| Crystal | Symmetry | Theory | Result |
|---|---|---|---|
| lanthanum palladium germanide (LaPdGe) | I41md | r2SCAN | mean Bader charge (La) 1.61 e; mean Bader charge (Pd) -0.95 e; mean Bader charge (Ge) -0.65 e |
| Fe6CoIr intermetallic | P4/mmm | r2SCAN | mean Bader charge (Fe) 0.25 e; mean Bader charge (Co) -0.24 e; mean Bader charge (Ir) -1.25 e |
| C13H12Cl2N2OZn | P-1 | r²SCAN+rVV10 | mean Bader charge (N) -1.36 e; mean Bader charge (H) 0.08 e; mean Bader charge (Zn) 1.19 e; mean Bader charge (C) 0.23 e; mean Bader charge (O) -1.16 e; mean Bader charge (Cl) -0.68 e |
| cobalt rhodium selenide (Co8RhSe8) | Fm-3m | r2SCAN | mean Bader charge (Co) 0.44 e; mean Bader charge (Rh) 0.24 e; mean Bader charge (Se) -0.47 e |
| tantalum niobium carbide (TaNbC2) | R3m | r2SCAN | mean Bader charge (Ta) 2.03 e; mean Bader charge (Nb) 1.60 e; mean Bader charge (C) -1.81 e |
| lead lanthanum sulfide (PbLa2S4) | I-42d | r2SCAN | mean Bader charge (Pb) 1.09 e; mean Bader charge (La) 1.92 e; mean Bader charge (S) -1.23 e |
| Ca4MnN4 | P-1 | r2SCAN | mean Bader charge (Ca) 1.41 e; mean Bader charge (Mn) 1.41 e; mean Bader charge (N) -1.77 e |
| potassium titanium chloride (K3Ti2Cl9) | Cmc21 | r²SCAN+U+rVV10 | mean Bader charge (K) 0.89 e; mean Bader charge (Ti) 1.89 e; mean Bader charge (Cl) -0.72 e |
| CrCu2SiS4 | I-42m | r2SCAN | mean Bader charge (Cu) 0.54 e; mean Bader charge (Cr) 1.19 e; mean Bader charge (Si) 2.66 e; mean Bader charge (S) -1.23 e |
| Ba4Si2Te5Se3 | P1 | r²SCAN+rVV10 | mean Bader charge (Ba) 1.45 e; mean Bader charge (Si) 1.47 e; mean Bader charge (Te) -0.98 e; mean Bader charge (Se) -1.28 e |
| Ag(NH3)2F·2NH3 | Pnna | r²SCAN+rVV10 | mean Bader charge (Ag) 0.46 e; mean Bader charge (N) -1.20 e; mean Bader charge (H) 0.43 e; mean Bader charge (F) -0.83 e |
| PdSn4P2 | P2/m | r²SCAN+rVV10 | mean Bader charge (Pd) -0.81 e; mean Bader charge (Sn) 0.65 e; mean Bader charge (P) -0.90 e |
| scandium hafnium nitride (ScHf3N4) | Pm-3m | r2SCAN | mean Bader charge (Sc) 1.75 e; mean Bader charge (Hf) 2.08 e; mean Bader charge (N) -2.00 e |
| lanthanum zinc nitride (La3ZnN) | P4/mbm | r²SCAN+rVV10 | mean Bader charge (La) 1.16 e; mean Bader charge (Zn) -1.64 e; mean Bader charge (N) -1.84 e |
| α-Pt12Si5 | - | r2SCAN | mean Bader charge (Pt) -0.64 e; mean Bader charge (Si) 1.53 e |
| titanium palladium antimonide (Ti2PdSb) | P4/mmm | r2SCAN | mean Bader charge (Ti) 1.07 e; mean Bader charge (Pd) -1.29 e; mean Bader charge (Sb) -0.85 e |
| MgHfZr2 intermetallic | R3m | r2SCAN | mean Bader charge (Mg) 0.99 e; mean Bader charge (Hf) 0.15 e; mean Bader charge (Zr) -0.55 e |
| La4Rh2Pd intermetallic | I-42d | r2SCAN | mean Bader charge (La) 1.25 e; mean Bader charge (Rh) -1.74 e; mean Bader charge (Pd) -1.51 e |
| Y5PtGa2 | I4/mcm | r2SCAN | mean Bader charge (Y) 1.41 e; mean Bader charge (Pt) -3.12 e; mean Bader charge (Ga) -1.98 e |
| barium aluminum ruthenium oxide (Ba2AlRuO6) | Fm-3m | r2SCAN | mean Bader charge (Ba) 1.58 e; mean Bader charge (Al) 2.59 e; mean Bader charge (Ru) 2.06 e; mean Bader charge (O) -1.30 e |
| La10Si8N3 | P-62m | r2SCAN | mean Bader charge (La) 1.54 e; mean Bader charge (Si) -1.28 e; mean Bader charge (N) -1.72 e |
| La2NiIrZn4 intermetallic | Amm2 | r2SCAN | mean Bader charge (La) 1.38 e; mean Bader charge (Ni) -0.72 e; mean Bader charge (Ir) -1.40 e; mean Bader charge (Zn) -0.16 e |
| SrRh2Zn3 intermetallic | P6/mmm | r2SCAN | mean Bader charge (Sr) 1.38 e; mean Bader charge (Rh) -0.80 e; mean Bader charge (Zn) 0.07 e |
| H5BNCl | Cmc21 | r²SCAN+rVV10 | mean Bader charge (N) -1.34 e; mean Bader charge (H) 0.01 e; mean Bader charge (B) 2.00 e; mean Bader charge (Cl) -0.73 e |